DFT results

HSE06-D3(BJ)//r2SCAN+rVV10 gives the reaction Zr(CF3COO)* + 3 F* → ZrF3(CF3COO)(g) at the added Zr atom (originally bonded to 6 F) on β-ZrF4(100) plus one ZrF4 formula unit (simulation cell with a 1.54 nm² cross-section parallel to the surface) (remark: not checked against measurements) a desorption energy of the etch product of 2.32 eV.
LAK on r2SCAN geometries predicts that a Zn atom (bonded to 4 O; 3.70 Å from the defect) at interstitial H (charge -1; as H on metal; nearest metals Zn at 1.6 Å, Zn at 2.0 Å, Zn at 3.2 Å, Ga at 3.2 Å and Zn at 3.5 Å) in amorphous Ga-Zn oxide (Ga:Zn = 1:1) (remark: such values missed their lab check; a learned potential made the glass; usually not the lowest form at this charge) has a quadrupole coupling C_Q of ⁶⁷Zn of 19.6 MHz.
DD-PBE0 on HSE06 geometries predicts that Sr_Hf–V_O in ferroelectric orthorhombic hafnia (charge +1, spin 1/2, on the O site with 3 Hf at a mean 2.10 Å, about C1 symmetry, nucleus: O with 3 Hf at 2.12 to 2.16 Å and 1 Sr at 2.72 Å, 2.66 Å from the atom with the most spin) (remark: this charge is never the stable one; the electron may be partly the host's own; the sign means little, as η is near 1) has a quadrupole coupling eQVzz/h of ¹⁷O of 1.65 MHz.
DD-r2SCAN predicts that V_O–H_i in α-quartz silica (P3221, no. 154) (μ_tot(q = +3) = 0 μB, μ_tot(q = +2) = 1 μB) (remark: one charge is never the lowest (negative U); the pair isn't bound at some charges; an unsure charge correction; the carrier changes its orbital on the way; such barriers missed their lab check, and real ones can be far lower) has a classical capture barrier from the configuration-coordinate curves (hole capture at charge +2) of 1.45 eV and a Marcus capture barrier (hole capture at charge +2) of 0.60 eV.
transition-state theory on rev-vdW-DF2//r2SCAN+rVV10 predicts that the etch step (*O)2Si(OH)2 + H2O(g) → (*O)Si(OH)3 + *OH (H2O breaking the Si-O back bond; once the site has reacted with 1 H2O) on amorphous Si2N2O with 1.7 NH2, 3.4 OH and 3.4 NH per nm² (at the Si that starts bonded to O at 1.60, O at 1.63, O at 1.63 and O at 1.63 Å, whose 1.60 Å bond breaks, 1.18 nm² cell) (remark: r2SCAN+rVV10 missed its lab check on barriers; its edge-sharing tetrahedra may be unusually reactive; one patch of a glass that a learned potential made; one site of one small amorphous model; the surface is metastable, as it has a lower form) has a log10 of the rate of crossing the barrier in s⁻¹ (from the gas at 1 Torr, per free site, 250 °C) of -4.6, a log10 of the rate of crossing the barrier in s⁻¹ (from the gas at 1 Torr, per free site, 600 °C) of -2.1, a log10 of the rate constant of crossing the barrier in s⁻¹ (from the adsorbed state, 25 °C) of -9.9, a log10 of the rate constant of crossing the barrier in s⁻¹ (from the adsorbed state, 250 °C) of -0.5 and a log10 of the rate constant of crossing the barrier in s⁻¹ (from the adsorbed state, 600 °C) of 4.6.
TASK on r2SCAN geometries gives cubic BN (F-43m) with O on 1.56% of the N sites (1.3×10²¹ cm⁻³) (periodic array of neutral dopants, at the undoped r2SCAN lattice, no spin-orbit coupling) (remark: not checked against measurements; the Fermi level is uncertain) a Fermi level above the conduction band edge of 0.367 eV.
B2GP-PLYP-D3(BJ)//ωB97X-D3(BJ) predicts that the gas-phase dissociative electron attachment e⁻ + SiCpH3 → SiCpH2⁻ + H (remark: not checked against measurements) has a thermochemical threshold energy at 0 K of 2.29 eV.
harmonic transition-state theory on r2SCAN+rVV10//rev-vdW-DF2 predicts that Ir(CH2CHCH2)(ads) → Ir(ads) + CH2CHCH2(ads) on Ir(100) (remark: the same calculation in rev-vdW-DF2 missed its lab check on barriers; an earlier saddle may be higher) has a log10 of the forward rate constant in s⁻¹ (200 °C) of 8.2, a log10 of the forward rate constant in s⁻¹ (300 °C) of 9.0, a log10 of the forward rate constant in s⁻¹ (400 °C) of 9.5 and a log10 of the backward rate constant in s⁻¹ (300 °C, per site at unit coverages) of 9.2.
r2SCAN meta-GGA predicts that a C dangling bond on a hollow-site C adatom back-bonded to three Si, near the interface of SiO2 with the polar (0001) and (000-1) faces of 4H-SiC (model 4) (0.5 Å into the amorphous SiO2 from interface 1, the Si face, (0001), of 4H-SiC against SiO2, total charge 0, reaction: C• + H2 → C-H + H) (remark: one path at one site in one model; the same calculation in HSE06 missed its lab check) has a reaction energy from separated reactants to separated products of 0.08 eV.
optB88-vdW on rev-vdW-DF2 geometries gives an ordered monolayer of the aminosilane C10H16F9NSi (O-H* + R-SiMe2(NMe2) → O-SiMe2R* + HNMe2, R = 1H,1H,2H,2H-perfluorohexyl) on surface-hydroxylated alpha-Al2O3(0001) with bridged OH groups at an areal density of 15.3 nm⁻² (remark: this kind of calculation missed its lab check) a packing density with the lowest energy per molecule (out of 2.04, 2.56 and 3.41) of 2.04 molecules/nm².
HSE06+rVV10 on r2SCAN+rVV10 geometries predicts that one Cd atom on free-standing monolayer 1H-MoTe2 with one Mo vacancy (remark: not checked against measurements; a trap on the path costs more to leave; assumes that the spin changes freely) has a barrier to pass through the sheet from where it lands of 0.37 eV.
PBEsol on HSE06 geometries predicts that B_Ga–Mn_Ga in gallium nitride (charge 0, spin 2, about C1 symmetry, nucleus: Ga with 4 N at 1.93 to 1.96 Å, 3.28 Å from the atom with the most spin) (remark: the isotropic part lacks core polarization) has an isotropic ⁶⁹Ga hyperfine coupling a of 18.5 MHz and an axial ⁶⁹Ga hyperfine coupling b (A∥ = a + 2b) of 1.12 MHz.